Computed values

crystal  symmetry  method  result
Li5CrBr8  Cmmm  r²SCAN+U  theoretical E_g (direct) 2.47 eV
Co5(TeO3)4Br2  C2/c  r²SCAN+U+rVV10  theoretical E_g (direct) 3.10 eV; theoretical band gap including spin-orbit coupling 3.08 eV
Sr4Sn3O10  I4/mmm  GW (G0W0@r²SCAN)  theoretical E_g (direct) 4.76 eV; quasiparticle weight at the valence band maximum 0.78; quasi-particle pole strength at the conduction band bottom 0.84; theoretical band gap including spin-orbit coupling 4.23 eV; theoretical minimum vertical band gap in the presence of SOC 4.75 eV
NaCuTiSe3  P21/m  r2SCAN  theoretical E_g (direct) 0.19 eV
alpha-hafnium tungstate  -  HSE06  theoretical E_g (direct) 5.53 eV; theoretical band gap including spin-orbit coupling 5.40 eV; theoretical minimum vertical band gap in the presence of SOC 5.48 eV
C14H10N2O4PtS4  P-1  HSE06  theoretical E_g (direct) 1.70 eV; theoretical band gap including spin-orbit coupling 1.60 eV; theoretical minimum vertical band gap in the presence of SOC 1.60 eV
Ca2LaPtO6  P21/c  HSE06  theoretical E_g (direct) 1.01 eV
lithium tungsten chloride LiWCl6  P1  HSE06  theoretical E_g (direct) 1.24 eV
intermetallic Rb2KAu3Bi2  R-3m  HSE06  theoretical E_g (direct) 1.65 eV; theoretical band gap including spin-orbit coupling 1.16 eV; theoretical minimum vertical band gap in the presence of SOC 1.29 eV
cerium manganese uranium oxide CeMn2UO8  I-4  HSE06  theoretical E_g (direct) 1.86 eV; theoretical band gap including spin-orbit coupling 1.87 eV
MgSi(BO3)2  R-3  HSE06  theoretical E_g (direct) 8.05 eV; theoretical band gap including spin-orbit coupling 7.79 eV
P2TeS8  C2/m  HSE06  theoretical E_g (direct) 1.69 eV; theoretical band gap including spin-orbit coupling 1.62 eV; theoretical minimum vertical band gap in the presence of SOC 1.62 eV